First-principles data

compound	case	functional	E_vac − EF [eV]	measured
bcc Ta	(110)-oriented surface, t_film = 9.3 Å	DFT (PBE)	4.76	work function = 4.8 eV (bcc, single crystal, (110) face, thermionic emission)